CaCu2GaSi (I4mm) (keeping the CaRh2GaSi lattice) was studied in rMS-RPBEl, where its DOS near E_F (about ±0.2 eV) equals 0.413 states/eV per atom. Within WC, NiAu (P4/nmm) is found to have a DOS near E_F (about ±0.2 eV) of 1.048 states/eV per atom, a ⟨v_F⟩ of 2.397 10⁵ m/s, a spin polarisation of the electronic states near the Fermi level of -61.82 % and a maximum spin magnetic moment on a single atom of 0.513 Bohr magnetons. Within TASK, VFeCoGa (F-43m) (remark: doubtful) is found to have a DOS near E_F (about ±0.2 eV) of 0.826 states/eV per atom, a ⟨v_F⟩ of 2.468 10⁵ m/s, a spin polarisation of the electronic states near the Fermi level of -28.43 % and a maximum spin magnetic moment on a single atom of 2.341 Bohr magnetons. Within mBEEF, TiPtAl2 (P4/mmm) (keeping the TiCuAl2 lattice) is found to have a DOS near E_F (about ±0.2 eV) of 0.461 states/eV per atom and a ⟨v_F⟩ of 5.156 10⁵ m/s.